Computed values

According to DFT (r2SCAN), Pt3Ag (space group R-3m) has a bulk modulus of 221 GPa. At the DFT (r2SCAN) level, EuAl (space group Pmmn) shows an energy of formation of -0.35 eV/atom. At the HSEsol level, Rb3TlCu2Nb2O2Te6 (space group P21) shows a calculated least direct gap of 2.10 eV, a calculated band gap with spin-orbit coupling of 1.94 eV, a density of 5.00 g/cm³ and an energy above competing phases of 53 meV/atom. At the r2SCAN+rVV10 level, K4Au2Se (space group I4/mmm) shows a volume of 32.6 Å³/atom. At the r2SCAN+rVV10 level, MgZn13P4Se8 (space group P-42m) shows a shear modulus of 36 GPa and a Young's modulus of 92 GPa. At the DFT (r2SCAN) level, CaYAl (100) (space group P63/mmc) shows a work function of 2.52 eV. According to DFT (r2SCAN), the neutral V(Ga) defect in Ti6RhGa (space group P4/mmm) has a change of the net moment by a vacancy of 2.62 μB. According to DFT (r2SCAN), CoGe3 (space group Cmmm) has a largest atomic moment of 0.79 μB, a magnetisation of 0.00 T, a size of the spin polarisation at Fermi level of 0.00 % and a lead of parallel spins over the best other order of -6.4 meV per magnetic atom. At the DFT (r2SCAN) level, Ta2SnC (space group P63/mmc) shows a density of 13.05 g/cm³, an energy above competing phases of 146 meV/atom, a cohesive energy of 7.07 eV/atom and a states at Fermi level of 0.36 per eV per atom. According to DFT (r2SCAN), brown phase BaNd2CuO5 has a bulk modulus of 134 GPa. At the hybrid DFT (HSE06) level, RbAgZrTeSe2 (space group Cmcm) shows a calculated least direct gap of 0.44 eV and a calculated band gap with spin-orbit coupling of 0.35 eV. According to DFT (r2SCAN), NaPdVO4 (space group P4122) has a volume of 13.4 Å³/atom. At the DFT (r2SCAN) level, the (210) surface of NiGaSi (space group F-43m) (no spin) shows a work function of 4.46 eV. At the GW (G₀W₀@HSE06) level, otavite (cadmium carbonate) (space group R-3c) (start: HSE06) shows a calculated band gap of 6.21 eV. According to derived from HSE06, and from the study of a defect (r2SCAN, against HSE06's band edges), Na on Ca's site in Ba3Ca4H12BrCl (space group P-6) has a distance of the dopant's acceptor level from the nearer band edge of 1.95 eV. At the r2SCAN+rVV10 level, Cs4Na3CaSbTe3 (space group P4/nmm) shows a calculated band gap of 2.13 eV. According to r2SCAN+U, NaCa3Mn8O16 (space group Pm) has a density of 4.66 g/cm³ and an energy above competing phases of 44 meV/atom. At the r2SCAN+U+rVV10 level, cobalt monoxide (space group P4/nmm) shows a calculated band gap of 2.45 eV. According to r2SCAN+rVV10, low-temperature trilithium arsenate (010) has a surface energy of 0.65 J/m2. According to DFT (r2SCAN), Ta3Au2N2 (space group P63/mmc) has an energy of formation of -0.67 eV/atom. According to DFT (r2SCAN), Ir2Cu2Zn3 (space group Ibam) has a net moment of 0.00 μB/atom. At the hybrid DFT (HSE06) level, Y6WO12 (space group R-3) shows a calculated band gap of 4.53 eV. According to r2SCAN+rVV10, PbZn5BeIn8Se20 (space group I-4) has a shear modulus of 21 GPa and a Young's modulus of 52 GPa. At the DFT (r2SCAN) level, CsCo3O6 (space group P63/mcm) shows a bulk modulus of 73 GPa.